When a Cr interstitial defect (Cr_i) in ordered AlSb0.5As0.5 (space group P-4m2) (ordered alloy) is calculated with r2SCAN+rVV10, the Cr–Al nearest-neighbour bond length for charge +2 is 2.77 Å.